compound  symmetry  case  functional  calculated band gap [eV]
AgZn4  I4/mmm  (001) surface, 9.6 Å thin film  GAM  0.0
BaMgS2  Pnma  -  r2SCAN  2.8
SrAu2AgZn2  P-3m1  (11-20) surface, 8.9 Å thin film  HISS+SOC  0.0
Hf4Ru3Ir  I4/mmm  (100) surface, 4.6 Å thin film  HSE06  0.0